Simulation summary

* zinc blende SiC, Rh replacing Si (RhSi), q = +1, no scattering by free electrons or holes: r2SCAN + T-matrix and Boltzmann transport (remark: this method missed its lab check on dopants that give free carriers; the defect's scattering is probably a little low; may not be converged in the phonon mesh) lattice thermal conductivity at 300 K (1e17 defects/cm³) 501 W/(m K), lattice thermal conductivity at 300 K (1e18 defects/cm³) 475 W/(m K), lattice thermal conductivity at 300 K (1e19 defects/cm³) 386 W/(m K), lattice thermal conductivity at 300 K (1e20 defects/cm³) 217 W/(m K)